First-principles data

r²SCAN+rVV10//rev-vdW-DF2 gives the decomposition of adsorbed SiBr2Cl to adsorbed SiBr2 and adsorbed Cl on the silicon-terminated (10-11) face of hexagonal MoSi2 (remark: not checked against measurements; the surface itself rearranges) a reaction energy with each species adsorbed separately of -0.88 eV.
r²SCAN+rVV10//rev-vdW-DF2 predicts that splitting of Ni(CO)3* into Ni(CO)2* + CO* on the mixed nickel/silicon-terminated NiSi(111) surface (remark: this method puts whole depositions too far uphill) has a reaction energy with each species adsorbed separately of -0.34 eV.